Simulation summary

Compound	Symmetry	Functional	Remark	Formation energy from the elements [eV atom⁻¹]
CdHg3SSe3	Pm, monoclinic	r2SCAN-L	-	-0.30
Ag2GaInS4	I-4, tetragonal	HSE	doubtful: it includes the strain energy of another functional's geometry	-0.59
Ru3Al5	P2/m, monoclinic	PET-MAD-S 1.6 (machine-learned potential)	-	-0.39
Fe5Co3	R32	r²SCAN	-	-0.05
KCd2BO3BrCl	R3, rhombohedral	MACE-MPA-0 (machine-learned potential)	-	-1.78
In3AlP4	P-4m2, tetragonal	GGA-PBEsol	-	-0.29
HgMg3Te2Se2	Cmm2	DFT-LDA	doubtful: it includes the strain energy of another functional's geometry	-0.79
KAsS2	P-3m1, trigonal	r²SCAN	-	-0.61
Sc4Ga2N	I4/mmm, tetragonal	PET-MAD-S 1.6 (machine-learned potential)	-	-1.02
In2C3N6	R32	r2SCAN+SOC	-	0.00
ScCuGe	P-62m, hexagonal	SevenNet-0 (machine-learned potential)	-	-0.69
CaIn3	Pm-3m, cubic	GGA-PBEsol	-	-0.37